Simulation summary

A free-standing 4.93 nm thick (0001) film of MoP (P-6m2) (31 atomic layers, both faces Mo-terminated, 300 K, current along [11-20]) was studied in PBEsol + non-self-consistent spin-orbit coupling on rescaled r2SCAN geometries (remark: not checked against measurements), where its ballistic conductance per unit width at E − EF = -0.2 eV equals 37.9 G₀/nm, its ballistic conductance per unit width at E − EF = -0.1 eV equals 38.6 G₀/nm, its ballistic conductance per unit width at E − EF = +0.1 eV equals 36.4 G₀/nm and its ballistic conductance per unit width at E − EF = +0.2 eV equals 35.8 G₀/nm.
A free-standing 1.05 nm thick (110) film of RuAl (Pm-3m) (5 atomic layers, with 7.9 H atoms/nm² adsorbed in an ordered layer on the top face, 300 K, current along [001]) was studied in RPBE on rescaled r2SCAN geometries (remark: not checked against measurements; functionals differ widely on its moments), where its ballistic electrical conductance per unit transverse length equals 13.4 G₀/nm, its ballistic conductance normalised to cross-sectional area equals 0.974 ×10¹⁵ S/m², its ballistic G/A as a fraction of the bulk value equals 0.785, its conductivity ratio σ/σ_bulk assuming equal, constant relaxation times equals 0.574 and its ballistic conductance ratio G/G_clean (same crystallographic direction) equals 0.871.
An unsupported (100) film with a thickness of 1.94 nm, made of AlRh (No. 221) (13 atomic layers, Al-terminated on both sides, T = 300 K, transport along [011]) was studied in DFT (r2SCAN) (remark: not checked against measurements; magnetic here, unlike the bulk, perhaps spuriously), where its ballistic conductance per unit width at E − EF = -0.2 eV equals 11.6 G₀/nm, its ballistic conductance per unit width at E − EF = -0.1 eV equals 12.3 G₀/nm, its ballistic conductance per unit width at E − EF = +0.1 eV equals 13.9 G₀/nm and its ballistic conductance per unit width at E − EF = +0.2 eV equals 15.0 G₀/nm.
Within RPBE on rescaled r2SCAN geometries, an unsupported (111) film with a thickness of 0.44 nm, made of Rh (No. 225) (thickness 2 ML, temperature 300 K, current direction [10-1]) (remark: not checked against measurements; the relaxation wasn't fully converged) is found to have a ballistic conductance per unit width at E − EF = -0.2 eV of 11.9 G₀/nm, a ballistic conductance per unit width at E − EF = -0.1 eV of 11.8 G₀/nm, a ballistic conductance per unit width at E − EF = +0.1 eV of 11.3 G₀/nm and a ballistic conductance per unit width at E − EF = +0.2 eV of 11.6 G₀/nm.